Calculated properties

According to DFT (r2SCAN), orthorhombic BaAg2TiSe4 (I222, #23) has a calculated density of 5.46 g/cc and an atomisation energy per atom of 3.96 eV atom⁻¹.

According to DFT (r2SCAN), ScNiSn (Pnma) has a calculated density of 6.84 g/cc, an atomisation energy per atom of 4.63 eV atom⁻¹ and a density of states at the Fermi level of 0.44 per eV per atom.

At the DFT (r2SCAN) level, Mg2Ir2Sn (P4/mbm) shows a calculated density of 10.74 g/cc, an E_hull (compound itself excluded from the hull) of 225 meV per atom, an atomisation energy per atom of 4.40 eV atom⁻¹ and a density of states at the Fermi level of 0.39 per eV per atom.

At the r²SCAN+rVV10 level, KBaBiCl6 (Pc) shows a calculated density of 3.68 g/cc, an E_hull (compound itself excluded from the hull) of 37 meV per atom and an atomisation energy per atom of 3.58 eV atom⁻¹.

At the DFT (r2SCAN) level, tetragonal ThPtAsN (P4/nmm, #129) shows a calculated density of 11.61 g/cc, an E_hull (compound itself excluded from the hull) of 8 meV per atom, an atomisation energy per atom of 6.10 eV atom⁻¹ and a density of states at the Fermi level of 0.38 per eV per atom.

According to DFT (r2SCAN), monoclinic CsAsF4 (cesium tetrafluoroarsenate(III)) (P21, #4) has a calculated density of 3.90 g/cc and an E_hull (compound itself excluded from the hull) of 8 meV per atom.

According to DFT (PBE), monoclinic MnBO3 (C2/c, #15) has a calculated density of 4.04 g/cc and an E_hull (compound itself excluded from the hull) of 23 meV per atom.

According to DFT (r2SCAN), rhombohedral Cs2Ca3Ge8 (R-3, #148) has a calculated density of 3.46 g/cc, an E_hull (compound itself excluded from the hull) of 86 meV per atom and an atomisation energy per atom of 3.37 eV atom⁻¹.